Simulation summary

We ran AM05 on Pb₅S₂Se₂Te (C2/m) (remark: doubtful: it includes the strain energy of another functional's geometry) and found that its ΔHf is -0.56 eV atom⁻¹.